DFT results

- ordered Ga$_{0.5}$Al$_{0.5}$N (space group P4/mmm), -1.5% uniaxial strain along [100]: r²SCAN length of lattice vector c 4.171 angstrom, mass density 5.906 g/cm^3, ⟨d$_{NN}$⟩ 2.050 angstrom, shortest Ga–X distance (X in the first shell) 2.050 angstrom, longest center-to-vertex distance in the Ga coordination polyhedron 2.085 angstrom, mean transverse normal strain 0.290 %
- Li$_2$ZnSi (space group F-43m): PET-OMAD-S (machine-learned potential) formation energy -0.29 eV/atom
- MnPt5 (space group Cmmm): r²SCAN mean density of states in a window of roughly ±0.2 eV centred on E$_F$ 0.799 states/eV per atom, DOS spin polarization near E$_F$ 19.99 %, largest local spin magnetic moment μ$_{spin}$ 4.163 μ_B
- La$_3$YO (space group Pm-3m): BEEF-vdW volume per atom 28.3 Å³ per atom
- MnAlPb (space group I4mm): BEEF-vdW (remark: doubtful: it relaxed to a cell whose proportions differ from the given one's by over 8%) volume per atom 20.8 Å³ per atom
- AlGaCO (space group Pmm2): DFT-LDA volume per atom 11.5 Å³ per atom
- LiAgS (space group F-43m): HSE computed direct gap E$_g$,dir 1.591 eV, hole effective mass m$_h$* harmonically averaged over directions 0.416 m_e, G$_H$ 20.33 GPa, E$_{VRH}$ 54.19 GPa, elastic modulus C$_{11}$ 82.13 GPa, elastic modulus C$_{12}$ 39.79 GPa
- FeNi$_2$ZnN (space group P4/mmm): GGA-PBEsol net magnetization 0.24 μB/atom
- ZrZnGa2 (space group P4/mmm): GGA-PBEsol direction-averaged ρλ 13.86 10⁻¹⁶ Ω m², ρλ perpendicular to the c-axis 14.05 10⁻¹⁶ Ω m², ρλ along the c-axis 13.49 10⁻¹⁶ Ω m², ν$_{VRH}$ 0.238, polycrystalline P-wave velocity 5.260 km s⁻¹, polycrystalline transverse sound velocity 3.083 km s⁻¹
- Ga$_3$SbN$_2$ (space group Cmc2$_1$): HSE computed direct gap E$_g$,dir 2.026 eV
- Mg$_2$GaPN$_4$ (space group Pmn2$_1$): r²SCAN average ε$_∞$ 4.359, isotropically averaged refractive index n(λ → ∞) 2.088
- Ti$_2$Sn$_3$S$_7$Se$_3$ (space group P3m1), +1.5% uniaxial strain along [11-20], other dimensions held: DFT-LDA (remark: doubtful: the cells may differ in a second way, such as a distortion that only some of them made, so their differences needn't come from the stated change) computed E$_g$ 0.20 eV
- CaPdRhGe2 (space group I-4m2): r²SCAN mean density of states in a window of roughly ±0.2 eV centred on E$_F$ 0.531 states/eV per atom, direction-averaged ω$_p$ 4.250 eV, intraband plasma frequency ω$_p$ (E ∥ ab) 4.156 eV, Drude plasma energy ħω_p along the c axis 4.432 eV, direction-averaged ρλ 14.02 10⁻¹⁶ Ω m², ρλ perpendicular to the c-axis 13.30 10⁻¹⁶ Ω m²
- TiPd7 (space group Fm-3m): SevenNet-l3i5 (machine-learned potential) bulk modulus 191 GPa
- CaZnAl (space group C2/m): GAM volume per atom 21.2 Å³ per atom
- CdZn2Se3 (space group P3m1): GGA-PBEsol volume per atom 24.2 Å³ per atom